Computed values

1. a Si dangling bond (backed by three C) with added SH near the interface of SiO2 on the polar faces of 4H-SiC, 0.8 Å into the 4H-SiC from interface 1, the Si face, (0001), of 4H-SiC against SiO2: TASK (remark: one site in one model; shallow levels aren't counted; a lower structure may be missing; the passivant also bonds to other atoms) stable net charge throughout the forbidden gap of the 4H polytype of SiC 0.00 e